D022 NbAl3 (I4/mmm), +1% biaxial strain in the (110) plane
functional: HISS
volume: 15.9 Å³/atom

orthorhombic FeAlGe (Pnma)
functional: WC
average DOS within approximately ±0.4 eV of the Fermi level: 0.270 states/eV per atom
electron spin polarization in an energy window around E_F: 38.12 %
max. atomic spin moment m_s: 1.128 μB